the homogeneous gas reaction GaF3 + SiH3 → GaF2 + SiH3F (abstraction route) was studied in ωB97M-V//ωB97X-D3(BJ), where its H(products) − H(reactants) at 298 K equals -125.0 kJ/mol, its reaction free energy ΔG at 100 °C and 1 bar equals -128.0 kJ/mol, its reaction free energy ΔG at 200 °C and 1 bar equals -128.6 kJ/mol, its reaction free energy ΔG at 300 °C and 1 bar equals -129.0 kJ/mol and its reaction free energy ΔG at 400 °C and 1 bar equals -129.3 kJ/mol.
(dimethylamino)trimethylsilane adsorbed on H-passivated Si(110) with a single H bonded to every outermost Si atom (supercell area 1.25 nm², p_gas = 10 Pa) was studied in transition-state theory on r²SCAN+rVV10 (remark: not checked against measurements), where its log10 of the equilibrium fractional coverage by the intact molecule at 250 °C, ignoring reactions equals -9.4.
a slab model of the orthorhombic Pbcn HfO2 (111) surface (free-standing, 5 cation layers) (2 adsorbed H2O per face per 48 Å² surface unit cell, indices based on a 4.9 × 5.7 × 5.2 Å unit cell) was studied in r²SCAN on r²SCAN+rVV10 geometries (remark: the same calculation in r2SCAN+rVV10 missed its lab check), where its surface energy γ (mean of both faces, relative to the crystal and free H2O at 0 K) equals 0.25 J m⁻² and its [E(slab + n H2O) − E(bare slab) − n E(H2O)]/n equals -1.864 eV.
Within DFT (PBEsol), antipolar orthorhombic (Pbca) Hf0.5Zr0.5O2 with Ca on 3.12% of the cation sites and compensating vacancies on 1.56% of the O sites (clamped to the polar phase's (111) plane at -1% biaxial strain, in its own lowest orientation, one quasi-random Zr16Hf15CaO63 cell) (remark: not checked against measurements) is found to have a total energy difference with respect to the Pca2_1 ferroelectric film of -14.9 meV per formula unit.
Within LAK ΔSCF on r²SCAN geometries, an O atom (neighbours In at 2.07 Å (which has 5 O), In at 2.07 Å (6 O), In at 2.08 Å (6 O)) in amorphous In-Ga oxide (In:Ga = 1:1) (defect-free, quenched sample 2) (remark: not checked against measurements; a learned potential made the glass) is found to have a XPS chemical shift ΔEb of the O 1s level relative to its mean in the defect-free film of -0.52 eV.
SrCu2Si2 (space group I4/mmm, no. 139) (r²SCAN geometry) was studied in LAK + Boltzmann transport with a constant mean free path (remark: not checked against measurements), where its transverse ordinary magnetoresistance Δρ/ρ0 (three-axis mean, B × mean free path = 100 T·nm) equals 0.45 %, its transverse ordinary magnetoresistance Δρ/ρ0 (three-axis mean, B × mean free path = 1000 T·nm) equals 19 %, its orbital Δρ∥/ρ0 averaged over three axes at Bℓ = 100 T·nm equals 0.18 % and its orbital Δρ∥/ρ0 averaged over three axes at Bℓ = 1000 T·nm equals 8.3 %.
electron-impact ion-pair formation from gas-phase LuF3 giving LuF2⁺ and F⁻ was studied in ωB97M-V//ωB97X-D3(BJ) (remark: not checked against measurements), where its thermochemical threshold at 0 K equals 10.09 eV.
the gas-phase dissociative ionization e⁻ + AuF2 → AuF + F⁺ + 2 e⁻ was studied in B2GP-PLYP-D3(BJ)//ωB97X-D3(BJ) (remark: not checked against measurements; includes a large, rough spin-orbit shift; an electronic state is unsure), where its thermochemical threshold at 0 K equals 20.28 eV.
gaseous WO2F (name: fluorodioxotungsten) was studied in ωB97M-V//ωB97X-D3(BJ), where its contribution of tungsten 5d atomic orbitals to the molecular orbital that loses an electron on vertical ionization equals 54 %, its contribution of tungsten 6s atomic orbitals to the molecular orbital that loses an electron on vertical ionization equals 30 %, its contribution of oxygen 2p atomic orbitals to the molecular orbital that loses an electron on vertical ionization equals 10 %, its share of the vertical-ionization hole orbital not accounted for by the isolated atoms' occupied shells equals 4 % and its hole-orbital RMS radius (vertical ionisation) equals 1.4 Å.
A zinc atom occupying an aluminum lattice site in alpha-Al2O3 (space group R-3c, no. 167) (charge state 0, total spin 1/2, approximate point group C1) was studied in DD-PBE0 on HSE06 geometries, where its summed spin population Σρ(Al) equals -0.02 electrons, its summed spin population Σρ(O) equals 0.90 electrons and its summed spin population Σρ(Zn) equals 0.12 electrons.
hydrogen interstitial (H_i) in a-In-Ga-Zn-O with In:Ga:Zn = 1:2:1 (simulation cell of 171 atoms, sample ID 1, Fermi level at the conduction band bottom, energies vs. ½H2) was studied in HSE06 (relaxed in HSE06) (remark: a learned potential made the glass; the activation energy is too high, to judge by measurements), where its formation energy of the most stable site plus percolation barrier for migration, charge +1 equals 0.57 eV.
dissociation of adsorbed AlBr2I into AlBrI* and Br* on Al-terminated Al3Ta(110) was studied in harmonic transition-state theory on RPBE//rev-vdW-DF2, where its log10 of the forward rate constant in s⁻¹ at 200 °C equals 9.5, its log10 of the forward rate constant in s⁻¹ at 300 °C equals 10.1, its log10 of the forward rate constant in s⁻¹ at 400 °C equals 10.4, its log10 of the site-normalized backward rate constant in s⁻¹ at unit coverages, 300 °C equals 11.5 and its log10 of the fraction of gas-phase collisions with the surface that lead to reaction at 300 °C equals 0.0.
The inclusion of four hexagonally stacked layers on (111) in BP (space group F-43m) (both faces together) was studied in PBEsol on r²SCAN geometries, where its −eΔφ across the fault, going toward the cation face (φ = electrostatic potential) equals -0.205 eV.
L12 LuPd3 (r²SCAN geometry) was studied in DFT (PBEsol), where its average Fermi velocity equals 5.80 ×10⁵ m/s.
gaseous SiCl2(OH) (name: dichloro(hydroxo)silicon) was studied in binary-encounter-Bethe (BEB) theory on Hartree-Fock orbitals with an ωB97M-V threshold (remark: not checked against measurements), where its kiz (Maxwellian, Te = 2 eV) equals 2.4e-16 m³/s, its kiz (Maxwellian, Te = 3 eV) equals 1.9e-15 m³/s, its kiz (Maxwellian, Te = 5 eV) equals 1.3e-14 m³/s and its kiz (Maxwellian, Te = 10 eV) equals 6.9e-14 m³/s.
Within DFT (PBEsol), the close-packed A-step edge (square microfacet) on the (111) face of CoSi2 (C1 (fluorite) structure, non-reconstructed stepped (112) surface, whole Si-Co-Si sandwich outermost, stoichiometric one-layer steps between 8.7 Å terraces, energetically second most favourable edge in PBEsol halfway between the chemical potential limits, edge coordination down to 5 at Si) (remark: such dipoles came out smaller than the few measured ones) is found to have a step-edge dipole p_step per unit cell along the step (positive if the work function drops) of 0.222 D.